1. TaZr3N4 (space group R-3m): r²SCAN daylight through a 10 nm film 51 %, width of hyperbolic range 0.00 eV, mean interband ε2 from 800 to 2500 nm 27
2. WUTlO6 (space group Imma): r2SCAN+U shifted to the HSE06 gap computed onset above band gap 1.42 eV, onset of direct absorption at 10 per μm 4.24 eV, direct absorption at 589 nm 0.00 per μm, efficiency of an ideal solar cell 0.5 μm thick by direct absorption 0.8 %